Computed values

Within PBE, BaLaFe<sub>2</sub>O<sub>6</sub> (space group Fm-3m) (remark: doubtful: it includes the strain energy of another functional's geometry) is found to have an energy of mixing from BaFeO3 and LaFeO3 in the Pm-3m structure of -30.59 meV/atom.